First-principles data

Formula, Theory, Remark, Result
*MoOF4 + *B → *MoOF3 + *BF on Mo(110), harmonic transition-state theory on RPBE//rev-vdW-DF2, -, "log10 of the forward rate constant in s⁻¹ (200 °C, per site at unit coverages) 4.7; log10 of the forward rate constant in s⁻¹ (300 °C, per site at unit coverages) 6.1; log10 of the forward rate constant in s⁻¹ (400 °C, per site at unit coverages) 7.1; log10 of the backward rate constant in s⁻¹ (300 °C, per site at unit coverages) -6.6"
CO2* → CO* + O* on Ru(0001), harmonic transition-state theory on r2SCAN+rVV10//rev-vdW-DF2, the same calculation in rev-vdW-DF2 missed its lab check on barriers, "log10 of the forward rate constant in s⁻¹ (200 °C) 9.4; log10 of the forward rate constant in s⁻¹ (300 °C) 10.1; log10 of the forward rate constant in s⁻¹ (400 °C) 10.7; log10 of the backward rate constant in s⁻¹ (300 °C, per site at unit coverages) -3.3; log10 of the reaction probability per collision from the gas (300 °C) -0.1"